{"formula": "orthorhombic Ge4Te", "sg": "Cmcm", "xc": "r²SCAN+rVV10", "net spin moment [μ_B/atom]": 0.00}
{"formula": "ScMg3TiSb4", "sg": "P3", "xc": "r²SCAN+rVV10", "formation energy per atom [eV/atom]": -0.59}
{"formula": "tetragonal Ti4ON4", "sg": "I4/m", "xc": "a learned potential, quasi-harmonic to first order, on a structure that the potential relaxed and DFT didn't", "αL (directional avg., 300 K, ML potential) [10⁻⁶/K]": 7.9, "linear thermal expansivity α averaged over 300–1000 K with a machine-learned force field [10⁻⁶/K]": 9.5, "Grüneisen parameter γ at 300 K (MLIP)": 1.98, "thermal pressure coefficient αK_T at 300 K (MLIP) [MPa/K]": 5.85, "linear thermal expansion coefficient along the a axis at 300 K from a machine-learning potential [10⁻⁶/K]": 9.1, "MLIP-predicted axial thermal expansion coefficient αb at 300 K [10⁻⁶/K]": 9.1}
{"formula": "Sb3S4", "sg": "P4/mmm", "xc": "r²SCAN+rVV10", "D_calc [g/cm³]": 4.95, "ΔE vs. competing phases [meV atom⁻¹]": 286, "cohesion energy [eV/atom]": 2.97, "total DOS at the Fermi energy [per eV per atom]": 0.35}
{"formula": "D019 InNi3", "xc": "DFT-PBEsol", "V/N [Å³ per atom]": 12.5}
{"formula": "BaYAuSe3", "sg": "P21/m", "xc": "r²SCAN+rVV10", "V/N [Å³ per atom]": 27.3}
{"formula": "cubic ZrY3H8", "sg": "Pm-3m", "xc": "DFT (r2SCAN)", "incompressibility [GPa]": 96}
{"formula": "cubic LaCmAu2", "sg": "Fm-3m", "xc": "DFT (r2SCAN)", "V/N [Å³ per atom]": 25.6}